monoclinic NiP2 (C2/c) by r2SCAN meta-GGA -> shortest distance from Ni to another atom 2.193 Å